Simulation summary

dimerized Si(100) slab (2×1 reconstruction, one terminal H per dimer atom), band of the antisymmetric Al-C stretch of CH3 bonded to Al (mixed with the rock of CH3 bonded to Al; one mode per cell) at the reacting site after the step Si-H* + AlMe3 → Si-AlMe2* + CH4, 1.2 nm² cell; r2SCAN+rVV10 (remark: the product may have lower forms); band position (harmonic approximation) 699 cm^-1; vibrational wavenumber in the harmonic approximation with hydrogen exchanged for deuterium 644 cm^-1